PBEsol on rescaled r2SCAN geometries run on ruthenium monoaluminide (RuAl) (Pm-3m, No. 221), free-standing (110) slab, 1.9 nm thick,, 9 monolayers (remark: this method missed its lab check on elements' work functions) finished: workfunction ϕ = 4.82 eV
r2SCAN run on Si dangling bond with mixed Ge/O/Si backbonding near the interface of a HfO2/SiO2 stack on Si0.75Ge0.25(001) pseudomorphic to Si, 0.6 Å into the Si0.75Ge0.25 from interface 1, the upper (001) face of Si0.75Ge0.25 against SiO2, total charge 0, reaction: Si• + HCl → Si-Cl + H (remark: one path at one site in one model; the molecule starts bonded to another atom; the released atom ends up bonded, not free; an end point may not be fully relaxed; the products have a lower arrangement; not checked against measurements) finished: energy difference between final and initial states, E_f − Ei = 0.58 eV
r2SCAN run on InGaZnO4 in the amorphous state, O atom (bonded to 3 In and 1 Ga; to 3 In without the defect; 2.74 Å from the defect) at interstitial H (charge -1; as H on metal; nearest metals Ga at 1.8 Å, In at 1.9 Å, Ga at 2.7 Å, Zn at 3.0 Å and In at 3.1 Å) (remark: not checked against measurements; a learned potential made the glass; usually not the lowest form at this charge; without the cell's charged background, about 0.2 eV higher per unit of positive charge; with the core hole its sign may differ) finished: O 1s binding energy shift without final-state effects, relative to the O average in the defect-free film = -0.38 eV, initial-state O 1s core-level shift (CLS) from the same atom's binding energy in the pristine structure = 0.14 eV
LAK on r2SCAN geometries run on amorphous In-Ga-Zn oxide (In:Ga:Zn = 1:3:2), O atom (neighbours Ga at 1.83 Å (which has 4 O), Zn at 1.91 Å (4 O), In at 2.16 Å (5 O); 2.75 Å from the defect) at an O vacancy holding two H (charge +1; as two H on metals; the missing O was bonded to 1 In, 1 Ga and 2 Zn; nearest metals Ga at 1.7 Å, Zn at 1.9 Å, Zn at 2.3 Å, In at 2.8 Å and Zn at 3.5 Å) (remark: a learned potential made the glass; this form is never the stable one in HSE06) finished: ¹⁷O Fermi contact term = -10.3 MHz, ¹⁷O hyperfine principal value (smallest in magnitude) = -5.9 MHz, principal ¹⁷O hyperfine coupling constant of intermediate magnitude = -6.0 MHz, ¹⁷O hyperfine coupling Azz (largest-magnitude principal value) = -19.0 MHz
ωB97X-D3(BJ) run on gaseous HO2⁺, triplet, cation of: hydroperoxyl radical finished: O–H bond length = 1.017 Å, O–O interatomic distance = 1.217 Å, H-O-O angle = 114 degrees
r2SCAN on r2SCAN+rVV10 geometries run on α-cristobalite SiO2(101) surface with 4.9 single silanol groups per nm², C atom (bonded to 2 H and 2 C; one of 2 alike) of intact adsorbed Mg(EtCp)2, areal coverage of 0.61 per square nanometer finished: ground-state QTAIM charge of C = 0.06 e, Q_Bader of C (final state, incl. core-hole charge) = -1.09 e, extra electrons in the adsorbate's Bader volumes with the core hole relative to the ground state (overestimate of charge transfer) = 0.05, spread of initial-state C 1s binding-energy shifts over like sites (maximum minus minimum) = 0.06 eV
r2SCAN-D4//ωB97X-D3(BJ) run on ionizing collision of an electron with a free CH2FO molecule producing HCOF + H⁺ + 2e, parent molecule: fluoromethoxy radical (remark: not checked against measurements) finished: thermochemical threshold at 0 K = 14.21 eV
r2SCAN-D4//PBE0-D3(BJ) run on gas-phase reaction Hf(OMe)4(NCMe) → Hf(OMe)4 + MeCN, NCMe: acetonitrile (remark: not checked against measurements) finished: BDE at 298 K = 29.8 kJ mol⁻¹
r2SCAN+rVV10 run on TiO2 in the rutile structure with Ti partially replaced by Sc and Ta (1 and 1, respectively, in 8 formula units), most stable of the configurations tested, unstressed, monoclinic Cm (remark: not checked against measurements; functionals give different space groups) finished: Δr_max(O) from the ideal site = 0.12 Å
PBEsol ΔSCF on r2SCAN+rVV10 geometries run on SnO2(110) (rutile, clean surface), Cl atom (in Cl3Hf; bonded to Hf, and to Sn of the surface; one of 2 alike) of the adsorbed product of the step HfCl4 → HfCl3* + Cl*, areal coverage of 0.78 per square nanometer (remark: not checked against measurements; the product may have lower forms) finished: Cl 2p3/2 XPS chemical shift referenced to the Cl atom bonded to Hf in the free HfCl4 molecule = -0.84 eV
transition-state theory with Eckart tunneling on PBE0-D3(BJ)//ωB97X-D3(BJ) run on the gas-phase addition MoO2F2 + N2H4 → MoO(NH2NH)(OH)F2 (remark: not checked against measurements; may be far slower at low pressure) finished: log₁₀[k∞(100 °C)/(cm³ molec⁻¹ s⁻¹)] = -21.2, log₁₀[k∞(200 °C)/(cm³ molec⁻¹ s⁻¹)] = -20.0, log₁₀[k∞(300 °C)/(cm³ molec⁻¹ s⁻¹)] = -19.1, log₁₀[k∞(400 °C)/(cm³ molec⁻¹ s⁻¹)] = -18.4
binary-encounter-Bethe (BEB) theory on Hartree-Fock orbitals with an ωB97M-V threshold run on gaseous Si(OSiH3), name: (siloxo)silicon (remark: not checked against measurements) finished: total electron impact ionisation cross-section at 8 eV = 0.423 Å², total electron impact ionisation cross-section at 10 eV = 0.941 Å², total electron impact ionisation cross-section at 12 eV = 1.41 Å², total electron impact ionisation cross-section at 15 eV = 2.49 Å², total electron impact ionisation cross-section at 20 eV = 4.49 Å², total electron impact ionisation cross-section at 30 eV = 7.17 Å²